First-principles data

r2SCAN+rVV10 gives a short-circuited Pt(111)/wurtzite Al$_{0.86}$B$_{0.14}$N(0001)/Pt(111) capacitor (8 cation planes, ordered zigzag-chain alloy, strained fcc Pt (film lattice), sharp single-domain model, interface the polarization arrow points at) (remark: not checked against measurements; an electrode reconstructed) an areal density of contacts from the film's Al to the electrode's Pt of 21.5 per nm², a shortest length of contacts from the film's Al to the electrode's Pt of 2.46 Å and a mean length of contacts from the film's Al to the electrode's Pt of 2.68 Å.